Calculated properties

Q: What does r2SCAN+D4 give for monoclinic Nd₂BC (space group C2/m)?
A: The bulk modulus is 51 GPa.

Task: estimate the r2SCAN result for Hf3MnN (space group Cmcm).
Answer: bulk modulus 136 GPa

Task: estimate the r2SCAN+rVV10 result for monoclinic Ca₅Ge₂N₆ (space group C2/c).
Answer: bulk modulus 93 GPa

Q: What does r2SCAN give for monoclinic intermetallic Ru₃Rh₂ (space group P2₁/m)?
A: The bulk modulus is 310 GPa.

Task: estimate the r2SCAN+rVV10 result for triclinic strontium tin nitride Sr₄SnN₄ (space group P-1).
Answer: bulk modulus 77 GPa

Q: What does r2SCAN give for cubic intermetallic NiGaSn (space group F-43m)?
A: The bulk modulus is 109 GPa.

Q: What does r2SCAN give for hexagonal LaSeF (lanthanum fluoride selenide) (space group P6₃/mmc)?
A: The bulk modulus is 85 GPa.

Q: What does r2SCAN give for monoclinic Ho₃CO₂ (space group C2/c)?
A: The bulk modulus is 159 GPa.